Simulation summary

LAK on r²SCAN geometries predicts that a Zn atom (bonded to 4 O; to 5 O without the defect; 2.45 Å from the defect) at interstitial H (charge -1; as H on metal; nearest metals In at 1.7 Å, Zn at 2.5 Å, Ga at 2.7 Å, Ga at 2.7 Å and Ga at 3.6 Å) in amorphous InGaZnO4 generated with a cooling rate of 3 K/ps (remark: such values missed their lab check; a learned potential made the glass; usually not the lowest form at this charge; includes a lasting rearrangement of the glass) has a quadrupole coupling C_Q of ⁶⁷Zn of 30.4 MHz.